Computed values

Cd5Zn5S8Se2 [Cm], neutral S vacancy (site 4 of 8), 40-atom cell, from the pure elements by r2SCAN => formation energy 2.9 eV
Y5Ga2Sn [Fmmm], Sb substituting for Sn, 1 in 4 by r2SCAN => lattice constant a 11.16 Å, lattice constant b 11.18 Å, lattice constant c 13.66 Å, mean distance from the doped site to its 10 nearest neighbours 3.348 Å, change in volume per atom -0.190 %
Ru5Pt3 [Cmm2], neutral ruthenium vacancy defect (VRu) (next to 4 Pt and 8 Ru), cell size N_atoms = 32 by SOGGA => density of states within about 0.4 eV of the Fermi level 1.197 states/eV per atom
RbAg3Te2 [P-1] by HSE06 => calculated widest gap near the Fermi level 1.029 eV, calculated gap between filled and empty levels 1.029 eV
W3MoS6Se2 [Imm2], chlorine atom occupying a selenium lattice site (ClSe), substitution level 1/4 by rMS-RPBEl => calculated widest gap near the Fermi level 0.904 eV, calculated gap between filled and empty levels 0.000 eV
Ga4NP2As [P3m1], (11-20) surface, slab thickness = 5.6 Å by LDA (remark: doubtful: it includes the strain energy of another functional's geometry) => surface energy 0.7 J/m2
IrCo2Ga [F-43m], (110) surface, slab thickness = 6.2 Å by HSE06 => density of states within about 0.2 eV of the Fermi level 0.270 states/eV per atom, spin polarisation near the Fermi level -1.88 %, largest spin moment on one atom 2.458 μB
Rb2SrCr2O8 [R-3m] by HSE06 => volume 16 Å³/atom
SrPdNiGa5 [Imm2] by BEEF-vdW (remark: doubtful: it includes the strain energy of another functional's geometry) => formation energy -0.4 eV/atom
Au3Sb2 [P-3m1], (11-20) surface, 9.9 Å film by HSE06 (remark: doubtful: it includes the strain energy of another functional's geometry) => surface energy 0.4 J/m2
Ru6IrAg [P4/mmm], neutral Ag vacancy, 32-atom cell by r2SCAN+D3(BJ)-ATM => density of states within about 0.4 eV of the Fermi level 1.206 states/eV per atom
SrO4Cl2 [Ccce], nanosheet, 1-layer-thick film by vdW-DF3-opt2 (remark: doubtful) => hole mass (harmonic mean over directions) 3.265 m_e
NiCu2Al2 [Cm], (010) surface, 5.3 Å film by EAM (force field) => surface energy 1.4 J/m2
CoNiCu2 [R-3m] by HSE06 => calculated band gap 0.0 eV
Hf3Co [Cmcm], neutral Hf vacancy (15-fold site), 24-atom cell by r2SCAN => largest shift of a host atom 0.099 Å
lead(IV) sulfide, film, in (010) orientation,, ≈10-Å-thick layer by PBEsol+SOC => electron affinity 3.9 eV
PdSnSe4 [C2/m], nanosheet, 2-layer-thick film by r2SCAN+D3(BJ) => electron affinity 5.1 eV
ordered In0.5Al0.5Sb [P-4m2], neutral antimony-on-aluminum antisite (SbAl), cell size N_atoms = 32 by r2SCAN => mean outward shift of the defect site's first shell of neighbours 0.267 Å, largest shift of a host atom 0.268 Å
SrHgO2 [R-3m], neutral mercury-on-strontium antisite (HgSr), cell size N_atoms = 28 by r2SCAN => calculated widest gap near the Fermi level 2.070 eV, calculated gap between filled and empty levels 2.070 eV
Zn2HfO4 [C2/m] by MACE-MPA-0 (machine-learned potential) => bulk modulus 123 GPa
FeTaO4 [C2/m] by r2SCAN => density 6.489 g/cm³, mean distance to the nearest neighbour 1.908 Å, lattice constant a 12.58 Å, lattice constant b 3.849 Å, lattice constant c 6.664 Å, β of the conventional cell 107.4 °
ordered Cs0.5Rb0.5Au [Amm2], (110) surface, slab thickness = 12.1 Å by revTPSS => ionization energy 2.8 eV
ordered Ta0.75Nb0.25W [Pmmm] by HSE06 => density of states within about 0.4 eV of the Fermi level 0.646 states/eV per atom
ZrWO4 [I41/amd], tantalum atom occupying a zirconium lattice site (TaZr), substitution level 1/4 by HSE06 (remark: doubtful: the run may have ended in a false, metastable or unconverged electronic or spin state) => density of states within about 0.4 eV of the Fermi level 0.341 states/eV per atom
Sc2InN3 [C2/c] by CHGNet 0.3.0 (machine-learned potential) => volume 12 Å³/atom
NbW4 [C2/m], (110) surface, slab thickness = 12.7 Å by PBEsol => density of states within about 0.2 eV of the Fermi level 0.648 states/eV per atom
In3GaTeSeS2 [Pm] by r2SCAN (remark: doubtful: it relaxed to a cell whose proportions differ from the given one's by over 8%) => formation energy -0.6 eV/atom
RuCuAl3 [I4mm], neutral aluminum-on-ruthenium antisite (AlRu), cell size N_atoms = 25 by LDA => density of states within about 0.4 eV of the Fermi level 0.280 states/eV per atom
CaMg2Ti2O7 [Imm2], lanthanum atom occupying a calcium lattice site (LaCa), substitution level 1/4 by HSE06 (remark: doubtful: a hybrid seldom loses a moment, so this one has probably kept a false state from its start) => calculated widest gap near the Fermi level 3.803 eV, calculated gap between filled and empty levels 0.000 eV, net spin moment of the cell 0.000 μB, largest spin moment on one atom 0.000 μB
MgYAu4Zn2 [R-3m], lutetium atom occupying an yttrium lattice site (LuY), substitution level 1/4 by SCAN+rVV10 => density of states within about 0.4 eV of the Fermi level 0.339 states/eV per atom
Zr2TiIr2RhIn3 [Amm2] by PBEsol => formation energy -0.6 eV/atom
Mg3Pt2Sn2 [P63/mmc], Ag substituting for Mg (11-fold site), 1 in 18 by HSEsol => density of states within about 0.4 eV of the Fermi level 0.261 states/eV per atom